Within r2SCAN+rVV10, NdHg(110) [Pm-3m] on an AlSb(110) [F-43m] substrate (remark: this method failed a lab check: work of separation) is found to have an interface separation energy of 1.46 J m-2.
Within r2SCAN+rVV10, P63/mmc Zr(10-11) on Fm-3m TbTe(100) is found to have an interface separation energy of 1.98 J m-2, a smallest cross-interface atomic separation of 2.89 Å and a Φ(Zr) − Φ(TbTe) of 0.58 eV.
Within r2SCAN+rVV10, P63/mmc Ru(0001) on P-4m2 AlGaAs2(100) [zincblende (110)] (remark: this method failed a lab check: work of separation) is found to have an interface separation energy of 2.70 J m-2.
Within r2SCAN+rVV10, Cmce Ba5Sb4(001) on Pnma GaO2H(100) is found to have an interface separation energy of 0.54 J m-2, a smallest cross-interface atomic separation of 2.70 Å and an interface dipole of -1.40 eV.
Ni3N(0001) [P6322] on a CdS(111)A [F-43m] substrate was studied in r2SCAN+rVV10 (remark: this method failed a lab check: work of separation), where its interface separation energy equals 2.03 J m-2.
Within r2SCAN+rVV10, KLaS2(10-14) [R-3m] on a B2O3(01-11) [P3121] substrate is found to have an interface separation energy of 0.69 J m-2, a smallest cross-interface atomic separation of 1.97 Å and an interface dipole of -1.46 eV.
Pm-3m FeCo(110) on Fm-3m Ni(110) was studied in r2SCAN+rVV10, where its interface separation energy equals 4.35 J m-2, its smallest cross-interface atomic separation equals 2.27 Å and its Φ(FeCo) − Φ(Ni) equals 0.70 eV.
Within r2SCAN+rVV10, Ni3Si(111) [Pm-3m] on an YOF(0001) [R-3m] substrate (remark: this method failed a lab check: work of separation) is found to have an interface separation energy of 0.47 J m-2.
HfPdSn(110) [F-43m] on a GaN(110) [F-43m] substrate was studied in r2SCAN+rVV10, where its interface separation energy equals 2.66 J m-2, its smallest cross-interface atomic separation equals 2.06 Å and its interface dipole equals -0.20 eV.
RbAlF4(001) [P4/mbm] on a HfZrO4(001) [P-1] [baddeleyite (001)] substrate was studied in r2SCAN+rVV10, where its interface separation energy equals 0.23 J m-2, its smallest cross-interface atomic separation equals 2.97 Å and its interface dipole equals -0.65 eV.
CuMnAs(001) [P4/nmm] on a CuAlTe2(001) [I-42d] substrate was studied in r2SCAN+rVV10 (remark: this method failed a lab check: work of separation), where its interface separation energy equals 1.94 J m-2.
Cu(111)/Si-terminated CoSi(111) (FeSi type) was studied in r2SCAN+rVV10, where its work of interfacial separation per unit area equals 3.20 J m-2, its adhesion energy W_ad (capped at twice the metal's surface energy) equals 3.20 J m-2, its Young contact angle θ_Y equals 43 degrees and its interfacial distance equals 1.53 Å.